Calculated properties

Sc3Ta5V16 in P-43m, cubic by DFT-r2SCAN → volume 16 Å³/atom
Ca3IrO6 in P21/c by DFT-r2SCAN → calculated least direct gap 0.67 eV
VBr2 (vanadium dibromide) in Fd-3m, cubic by r2SCAN+U → formation energy -1.2 eV/atom; vs experimental value: VBr2 (CdI2 type, P-3m1): formation enthalpy -83 kcal/mol (298 K)
Rb2Mn3Se4 in Cm, monoclinic by DFT-r2SCAN → largest atomic moment 4.16 μB, magnetisation 0.00 T, lead of parallel spins over the best other order -231 meV per magnetic atom
Cr2B (dichromium boride) in P6222, hexagonal by DFT-PBE → formation energy -0.4 eV/atom
ordered Ba0.5Sr0.5HgO2 in R-3m, rhombohedral by DFT-HSE06 → volume 22 Å³/atom
RbYMnTe3 in Cmcm, orthorhombic by r2SCAN+rVV10 → largest atomic moment 4.26 μB, magnetisation 0.00 T, lead of parallel spins over the best other order -61 meV per magnetic atom
Ti3Te in I-4, tetragonal by DFT-r2SCAN → net magnetic moment 0.0 μB/atom